First-principles data

r2SCAN+U run on Na2CuCO7S in P2_1/m finished: quadrupole coupling size (Cu) = 90.7 MHz, highest NQR line (Cu) = 45.6 MHz, field gradient Vzz (C) = 3.06 ×10²¹ V/m², field gradient's asymmetry (C) = 0.34, field gradient Vzz (S) = -2.29 ×10²¹ V/m², field gradient's asymmetry (S) = 0.84